Calculated properties

- CH3CH2I on Mo(110) with 5.3 preadsorbed I atoms per nm², 1.12 nm² cell: RPBE//rev-vdW-DF2 (remark: the same calculation in rev-vdW-DF2 missed its lab check on clean surfaces) adsorption energy, with more negative values meaning stronger binding 0.31 eV, weakening of adsorption relative to the clean surface (positive if weaker) 0.87 eV
- W(110), with half a layer of O in threefold hollows (2×1), recoil ejection of WO from the surface, kick along the outward normal to the group WO as a whole with ligands that it shared with its neighbours, which has 10 W-W and 2 O-W bonds to the surface and whose W lies 1.20 Å below the highest atom, 1.13 nm² cell at 0 K, one trajectory after a recoil of 10.74 eV, the departing fragment being the kicked atoms with any ligands that hung on them, less any that have broken away: r²SCAN molecular dynamics μ of the departing fragment within its integration spheres at 16.56 fs 0.00 μ_B, μ of the departing fragment within its integration spheres at 34.41 fs 0.00 μ_B, μ of the departing fragment within its integration spheres at 58.41 fs 2.30 μ_B, μ of the departing fragment within its integration spheres at 82.41 fs 3.38 μ_B, μ of the departing fragment within its integration spheres at 112.41 fs 3.24 μ_B, μ of the departing fragment within its integration spheres at 151.41 fs 4.22 μ_B
- alpha-cristobalite SiO2 (101) surface carrying 4.9 × 10¹⁴ single silanols/cm², band of the O-H stretch of weakly hydrogen-bonded OH bonded to Hf and Si (one mode per cell) at the reacting site after the step Hf-O-H* + AlMe3 → Hf-O-AlMe2* + CH4 (earlier: HfCl4 binds at O-H and loses Cl as HCl, then H2O replaces the grafted group's Cl with OH, releasing HCl (three times)), 1.6 nm² cell: PBEsol (remark: the product may have lower forms) average length of the stretching bonds 1.017 Å
- InP(111)A-2×2, otherwise clean, reaction H2(g) + Cl* → H* + HCl(g) (exchange with a surface group; the molecule's H atom bonds to the surface group's Cl atom, and the rest of the molecule stays on the surface) at a surface In atom, a neighbouring P bears H, 1.80 nm² cell: HSE06-D3(BJ)//r²SCAN+rVV10 (remark: not checked against measurements; that state lies past the path's highest saddle) adsorption energy before reaction (negative if bound) -0.12 eV
- H_i defect in amorphous In-Ga-Sn oxide, cation ratio In:Ga:Sn = 4:1:1, mean over 3 sites with 1 In + 1 Sn around the hydroxyl's O: HSE06 (remark: a learned potential made the glass; not checked against measurements) E_a,min (single proton hop to another O, q = +1) 0.74 eV
- aqueous-phase In–O bond scission in the In2O3 cluster model In(OH)2(H2O)-OIn(OH)2(H2O) by HO2⁻ without O–O cleavage in the anion, 3 further explicit waters, etchant at 1 mol/L, a path on which the metal first binds the new group: r²SCAN-D4/SMD//B3LYP-D4 (remark: this method missed its lab check; in ωB97M-V/SMD it lies below a neighboring minimum, so is no barrier from that side; includes the metal's uptake of water; the metal may hold too few waters; forms with a further bridge, which can be much lower, were left out) Gibbs free energy of the second transition state (H transfer) relative to the separated reactants at 25 °C -91.5 kJ mol⁻¹
- polar-oriented Al0.25Ga0.75N with Si3N4 overlayers, Si atom (bonded to 4 N at 1.64 to 1.81 Å; 1.6 Å from the defect's centre; 4.3 Å into the amorphous Si3N4 from the interface at the N face (000-1) of Al0.25Ga0.75N) at an N dangling bond (backed by two Si) (charge -1; 3.5 Å into the amorphous Si3N4 from the interface at the N face (000-1) of Al0.25Ga0.75N) in a stack: r²SCAN ΔSCF on HSE06 geometries (remark: atoms' shifts narrowly missed their lab check; one small model of the interface; the frozen core made Si's shifts 12% too large in test molecules) Si 2p binding energy shift relative to the average inside the defect-free amorphous Si3N4 -1.04 eV
- a free-standing (011) film of 7 cation layers cut from non-polar orthorhombic (Pbcn) ZrO2, indexed on a 5.0 × 5.6 × 5.2 Å cell, bare: r²SCAN+rVV10 (remark: not checked against measurements; the Pbcn crystal isn't quite a minimum; it may have no barrier to the lower form; only metastable) vertical distance from cation layer 1 to cation layer 2, counted from the surface and averaged over the upper and lower faces 1.857 Å, vertical distance from cation layer 2 to cation layer 3, counted from the surface and averaged over the upper and lower faces 1.623 Å
- F-decorated O vacancy near the interface of amorphous Hf0.5Zr0.5O2 on amorphous SiO2, 0.3 Å into the amorphous Hf0.5Zr0.5O2 from interface 1: HSE06 (remark: one site in one model; this method missed its lab check) Fermi contact coupling of 91Zr at the atom carrying the most spin, charge state 0 102.5 MHz
- Co(CH2CHCH2)(CO)3 + BCl3 → CoCl(CO)3 + BCl2CH2CHCH2 (gas-phase ligand exchange): transition-state theory with Eckart tunneling on ωB97M-V//ωB97X-D3(BJ) (ωB97X-V for some structures) (remark: not checked against measurements; part of the path wasn't followed, so the barrier may be higher; needs a change of spin, so may be far slower) log10 k_HPL (singlet pathway, T = 100 °C, k in cm³/molecule/s) -24.8, log10 k_HPL (singlet pathway, T = 200 °C, k in cm³/molecule/s) -22.8, log10 k_HPL (singlet pathway, T = 300 °C, k in cm³/molecule/s) -21.5, log10 k_HPL (singlet pathway, T = 400 °C, k in cm³/molecule/s) -20.5
- amorphous In-Ga oxide (In:Ga = 1:2), O atom (bonded to 3 In and 1 Ga; 3.45 Å from the defect) at interstitial H (charge -1; as a hydroxyl; nearest metals Ga at 2.4 Å, In at 2.8 Å, Ga at 2.9 Å, Ga at 3.1 Å and Ga at 3.4 Å): r²SCAN (remark: such values missed their lab check; a learned potential made the glass; metals trap two of the electrons, and in HSE06 such forms are almost never as stable as charge +1; the sign means little, as η is near 1) ¹⁷O quadrupolar coupling constant C_Q 2.06 MHz, quadrupole asymmetry parameter η 0.90
- interstitial O near the interface of HfO2 on Si(001), 0.6 Å into the Si from interface 2, the lower (001) face of Si against HfO2, bonded to 2 Si at charge +2, bonded to 2 Si at charge 0: HSE06 (remark: one site in one model; this method missed its lab check) effective Hubbard correlation energy U of the defect at charge +1 -1.40 eV
- hafnon (HfSiO4), Ti replacing Hf (Ti_{Hf}), charge -2, spin 1, about Cs symmetry, nucleus: Si with 4 O at 1.60 to 1.63 Å, 3.53 Å from the atom with the most spin: PBEsol on HSE06 geometries integrated spin magnetization in the atom's Voronoi volume 0.007 electrons
- bare Co(0001), Hf atom (bonded to 4 Br, and to 3 Co of the surface) of intact adsorbed HfBr4, coverage 1.19 per nm²: PBEsol ΔSCF on r²SCAN+rVV10 geometries (remark: not checked against measurements; about the mean of a spin-split line; less sure for a transition metal in a compound) E_B(Hf 4f7/2) + Φ(adsorbate-free surface) − E_B(Hf 4f7/2 of Hf bonded to 4 Br in gas-phase HfBr4) -2.97 eV
- interstitial H in amorphous In2O3 (in cells of 150 atoms), charge -1, as a hydroxyl whose O is bonded to In at 2.18 Å, In at 2.23 Å, In at 2.24 Å, with the next O 1.62 Å from H: r²SCAN (remark: a learned potential made the glass; this method's wavenumbers just missed their lab check) harmonic vibrational frequency of the O-H stretch 3289 cm-1, O–H bond length 0.984 Å, H Bader charge 0.58 e
- N2H4* → NH2NH* + H* on Rh(111) precovered with 9.9 CO/nm², 1.01 nm² cell: RPBE//rev-vdW-DF2 (remark: any barrier to entering the layer is left out) transition-state energy relative to the gas-phase reactant 1.07 eV
- the second intermediate in the aqueous cleavage of the Si-N bond of SiCl(OH)2-NHSiH3 (a cluster model of nitride with leftover Cl) by HF with H3PO4, 3 further explicit waters, etchant at 1 mol/L, its parts already together, associative path; at this point: adduct: B3LYP-D4/C-PCM internuclear distance of the scissile Si–N bond to the leaving group 1.842 Å
- polar orthorhombic Hf0.5Zr0.5O2 (space group 29) with cation-site Zn at 3.12% and compensating O vacancies on 1.56% of the O sublattice, (001) film at -2% biaxial strain, one quasi-random Zr16Hf15ZnO63 cell, lowest unconstrained path found for polarization reversal in 32 formula units: LDA (remark: not checked against measurements; the path passes a structure below both polar states) polarisation switching barrier 29.0 meV per formula unit
- ceria (CeO2) (space group Fm-3m), Cu on Ce's site: G₀W₀@r²SCAN + r²SCAN relaxation energies (remark: less sure for a partly filled d or f shell; r2SCAN misplaces the host's 4f levels; a lower state may be missing; the host's gap may be too narrow; not converged with the cell's size; not checked against measurements) charge-state transition level (−1/−2) referenced to the VBM 1.87 eV
- CH3CCH2* → CH3CCH* + H* on Si/Ti-terminated Ti5Si3(0001): rev-vdW-DF2 (remark: this method missed its lab check; the program warned about an electronic state; no saddle, as the path falls straight to the products) top of the proposed energy profile, referenced to the adsorbed reactant 0.09 eV
- formation of Sc(OH)2(NH2)(H2O) and ScF2Cl(H2O) from HCl and Sc(OH)2(NHScF2(H2O))(H2O) in aqueous solution, undissociated molecules at 1 mol/L in pure water, no explicit solvent: PBE0-D3(BJ)/SMD//B3LYP-D4 (remark: checked against only a few measurements) Gibbs free energy of reaction at 25 °C -103.9 kJ mol⁻¹
- β-Si3N4(0001) with 6.0 NH2 and 6.0 NH per nm², reaction N-H* + InEt3 → N-InEt2* + C2H6 (first ligand exchange), 1.50 nm² cell: transition-state theory on r²SCAN+rVV10 (remark: this method missed its lab check on barriers) common logarithm of the rate coefficient in s⁻¹ for reaction from the adsorbed state at T = 100 °C -3.2, common logarithm of the rate coefficient in s⁻¹ for reaction from the adsorbed state at T = 200 °C 0.2, common logarithm of the rate coefficient in s⁻¹ for reaction from the adsorbed state at T = 300 °C 2.4, common logarithm of the rate coefficient in s⁻¹ for reaction from the adsorbed state at T = 400 °C 4.0
- H-covered Si(111), reaction GeH3SiH3(g) + H* → GeH3* + SiH4(g) (exchange with a surface group; the molecule's Ge atom gives one of its own H atoms to the leaving group, and takes the surface's) at a surface Si atom, 1.15 nm² cell: rev-vdW-DF2//r²SCAN+rVV10 (remark: not checked against measurements) reactant adsorption energy (negative if bound) -0.25 eV, E_rxn (non-interacting reactants to non-interacting products) -0.33 eV, ΔE_rxn from separated reactants to products still adsorbed on the surface -0.52 eV, E_des of the gas-phase product 0.19 eV
- gaseous CaCl, name: calcium monochloride: binary-encounter-Bethe (BEB) theory on G0W0 levels//ωB97X-D3(BJ) (remark: not checked against measurements) E(σ_max) for electron-impact ionization 46 eV
- Ti2AlN (space group P6_3/mmc), vacancy-mediated Na diffusion, on Al's site, paired with a vacancy of Al: PBEsol on r²SCAN geometries (remark: the same calculation in r2SCAN missed its lab check; diffusion in real samples may be far faster) E_a for diffusion, equilibrium c_v, vs. bulk Al 3.93 eV
- Si-terminated HfSi(210) slab with CO2 adsorbed (bulk axes b < c < a): rev-vdW-DF2 (remark: this method missed its lab check on binding energies) harmonic ΔG_ads at 200 °C, 10 Pa -0.20 eV, harmonic ΔG_ads at 300 °C, 10 Pa 0.05 eV, harmonic ΔG_ads at 400 °C, 10 Pa 0.29 eV
- an O vacancy with 2 N in place of 2 O beside it near the interface of amorphous SiO2 on amorphous InGaZnO4 (model 2), 1.3 Å into the amorphous InGaZnO4 from interface 2: HSE06 (remark: one site in one model; a metastable level; the glass itself may hold the carrier; a nearby site is lower; a lower state of another sort isn't counted; the defect moves or rebonds away from this site; includes a wider rearrangement of the stack; an unsure charge correction; a broken-symmetry spin state; this method missed its lab check) E(+5/+4) − E_V, with E_V of amorphous InGaZnO4 2.09 eV, E(+4/+3) − E_V, with E_V of amorphous InGaZnO4 1.76 eV
- C substituting for Si at the coincidence interface of C54 TiSi2(001) with Ru(0001), one solute atom per 0.79 nm², matched at 1:3 surface cells, rotated by 29.9°, Ru strained by 2% and 1.4%, with a the shortest axis and c the longest: PBEsol (remark: the same calculation in r2SCAN missed its lab check; an idealized interface, with no sites tried inside the Ru; may depend strongly on the coverage; the conductor would break within itself first) Rice-Wang change in cleavage work per impurity atom (negative when embrittling), impurity left on the TiSi2 side of the cleaved interface -1.52 eV
- Ti (space group P6_3/mmc), isolated 0.76 nm thick (10-10) slab, 6 atomic layers, both faces Ti-terminated and cut 0.85 Å above the next layer: r²SCAN (remark: the relaxation wasn't fully converged; magnetic here, unlike the bulk, perhaps spuriously) relaxed interlayer distance between layers 1 and 2 from the top 0.835 Å, relaxed interlayer distance between layers 2 and 3 from the top 1.606 Å, relaxed interlayer distance between layers 3 and 4 from the top 0.873 Å
- reactant complex (RC) of the protolysis Al(C2H5)2F(g) + HF(g) → Al(C2H5)F2(g) + C2H6(g), singlet: ωB97X-D3(BJ) distance between the H and C atoms that become bonded in the reaction 3.42 Å, MBO of the H–C bond that forms in the reaction 0.00
- w-AlN, pair made of S replacing N and Be replacing Al (S_{N}–Be_{Al}), charge +1, spin 1/2, about Cs symmetry, nucleus: Al with 4 N at 1.89 to 1.90 Å, 2.85 Å from the atom with the most spin: HSE06 (remark: the isotropic part lacks core polarization) isotropic ²⁷Al HFCC 6.57 MHz, ²⁷Al anisotropic hyperfine constant b (A∥ = a + 2b) 0.41 MHz
- HfB2 (space group P6/mmm), N trapped at a vacancy of B, N next to 2 B, including the vacancy's formation, N taken from NH3 with release of H2, removed B referred to the pure element: r²SCAN (remark: not checked against measurements) solution energy without ZPE correction 4.76 eV, E_sol (with ZPE) 4.31 eV